Calculated properties

Formula, Case, Method, Remark, Thermochemical threshold energy at 0 K [eV]
gas-phase dissociative ionization e⁻ + Ga(NH2)(NHtBu)2 → Ga(NH2)(NHtBu)⁺ + NHtBu + 2 e⁻, -, r2SCAN-D4//ωB97X-D3(BJ), not checked against measurements, 9.50
gas-phase dissociative ionization e⁻ + MgCpCl → MgCp⁺ + Cl + 2 e⁻, -, r2SCAN-D4//ωB97X-D3(BJ), not checked against measurements, 11.46
gas-phase dissociative electron attachment e⁻ + CoCp(C2Me2)(CO) → Co(C2Me2)(CO) + Cp⁻, C2Me2: 2-butyne, r2SCAN-D4//ωB97X-D3(BJ), not checked against measurements; the double hybrid and the other functionals disagree, 1.41
the gas-phase dissociative electron attachment e⁻ + Hf(iPr)(NMe2)3 → Hf(NMe2)3 + iPr⁻, -, ωB97M-V//ωB97X-D3(BJ), not checked against measurements, 3.41
gas-phase dissociative electron attachment e⁻ + RhCp(NCMe) → Rh(NCMe)⁻ + Cp, NCMe: acetonitrile, PBE0-D3(BJ)//ωB97X-D3(BJ), not checked against measurements; a ground state's spin is unsure, 2.77
gas-phase dissociative ionization e⁻ + TiPh(OMe)3 → TiPh(OMe)2⁺ (rearranged) + OCH3 + 2 e⁻, -, ωB97M-V//ωB97X-D3(BJ), not checked against measurements, 10.58
gas-phase dissociative ionization e⁻ + SeMe(NEt2) → SeMe + NEt2⁺ (rearranged) + 2 e⁻, -, r2SCAN-D4//ωB97X-D3(BJ), not checked against measurements, 7.04
the gas-phase dissociative ionization e⁻ + LaCl2(OSiMe3) → LaCl2 + OSiMe3⁺ (rearranged) + 2 e⁻, -, PBE0-D3(BJ)//ωB97X-D3(BJ), not checked against measurements, 11.60
gas-phase ion-pair formation e⁻ + Ti(C5Me5)H3 → TiH3⁻ + C5Me5⁺ + e⁻, -, r2SCAN-D4//ωB97X-D3(BJ), not checked against measurements, 9.38
gas-phase dissociative electron attachment e⁻ + Si(CH2tBu)F3 → SiF3 + CH2tBu⁻, -, CCSD(T)//ωB97X-D3(BJ), not checked against measurements, 4.10
gas-phase dissociative electron attachment e⁻ + Sc(NH2)(OiPr)2 → Sc(NH2)(OiPr)⁻ + OiPr, -, ωB97M-V//ωB97X-D3(BJ), not checked against measurements, 4.40
gas-phase dissociative ionization e⁻ + TiH(vinyl)3 → Ti(vinyl)3 + H⁺ + 2 e⁻, -, r2SCAN-D4//ωB97X-D3(BJ), not checked against measurements, 16.14
CF3⁺ + NbCl4 + 2e⁻ fragmentation channel of gas-phase Nb(CF3)Cl4 under electron impact, -, ωB97M-V//ωB97X-D3(BJ), not checked against measurements, 10.32
"e + ScCl3(THF) → ScCl2(THF)⁻ + Cl (gas-phase dissociative attachment, anion as a weakly bound complex of fragments)", thf: tetrahydrofuran, B2GP-PLYP-D3(BJ)//ωB97X-D3(BJ), not checked against measurements; another form is lower in this method, 5.45
the gas-phase dissociative electron attachment e⁻ + Y(NH2)(OEt)2 → Y(NH2)(OEt) + OEt⁻, -, PBE0-D3(BJ)//ωB97X-D3(BJ), not checked against measurements, 3.09
the gas-phase dissociative electron attachment e⁻ + La(NMe2)2(OH) → La(NMe2)2 + OH⁻, -, ωB97M-V//ωB97X-D3(BJ), not checked against measurements, 3.57